When a sheet of PbSnO2 in P4mm (1 layer) is calculated with DFT-LDA (remark: doubtful), the direction-averaged hole mass m$_{h}$ (harmonic mean) is 5.259 m₀. We ran DFT (PBEsol) on Na5InSe2S2 in P21 and found that its direction-averaged hole mass m$_{h}$ (harmonic mean) is 0.559 m₀ and its E$_{mix}$ (ref. Na$_{5}$InS$_{4}$ and Na$_{5}$InSe$_{4}$, both P21/m) is 1.739 meV/atom. We ran DFT (PBEsol) on ZrCdAu$_{6}$Se$_{3}$S$_{3}$ in R3 (remark: doubtful: the gap is so narrow that the bands may be inverted) and found that its direction-averaged hole mass m$_{h}$ (harmonic mean) is 0.761 m₀. We ran rev-vdW-DF2 on TiZr$_{3}$Hf$_{4}$S$_{16}$ in P$\bar{3}$m1 and found that its direction-averaged hole mass m$_{h}$ (harmonic mean) is 0.600 m₀. We ran DFT (PBEsol) on a free-standing 2D crystal of BiPb$_{3}$Sb$_{5}$Te$_{12}$ and found that its direction-averaged hole mass m$_{h}$ (harmonic mean) is 0.280 m₀. When a sheet of WS2 in P63/mmc (1 layer) is calculated with PBE+D3(BJ), the direction-averaged hole mass m$_{h}$ (harmonic mean) is 0.416 m₀. When ZnSnO2 in Cm is calculated with DFT-LDA, the direction-averaged hole mass m$_{h}$ (harmonic mean) is 0.346 m₀. When GaAl$_{2}$In$_{9}$Se$_{12}$ in P31m is calculated with vdW-DF2, the direction-averaged hole mass m$_{h}$ (harmonic mean) is 0.161 m₀. We ran r²SCAN+D3(BJ) on Cd2In3GaS8 in C2 and found that its direction-averaged hole mass m$_{h}$ (harmonic mean) is 0.561 m₀. When CdLiNaSiO$_{4}$ in Pmm2 is calculated with DFT (PBE) (remark: doubtful), the direction-averaged hole mass m$_{h}$ (harmonic mean) is 1.418 m₀. When RbKCs$_{2}$S$_{6}$ in Cm is calculated with DFT (PBEsol), the direction-averaged hole mass m$_{h}$ (harmonic mean) is 2.955 m₀, the polycrystalline shear modulus in the Voigt-Reuss-Hill approximation is 8.46 GPa, the isotropic Young's modulus in the Voigt–Reuss–Hill (VRH) scheme is 21.56 GPa, the maximum zone-centre vibrational frequency of the computational cell is 463.6 1/cm, the E$_{mix}$ (ref. CsRbS$_{3}$ and CsKS$_{3}$, both Cmc21) is 0.779 meV/atom and the ν (Hill average) is 0.275. We ran r²SCAN+rVV10 on Al$_{2}$GaIn$_{2}$P$_{5}$ in R3m and found that its direction-averaged hole mass m$_{h}$ (harmonic mean) is 0.283 m₀.